First-principles data

We ran PBEsol on a neutral Nb-on-W antisite defect (Nb_W) in rhombohedral Nb₂VWC₃ (R3m) (28-atom supercell) and found that its DOS near E_F (about ±0.4 eV) is 0.395 states/eV per atom.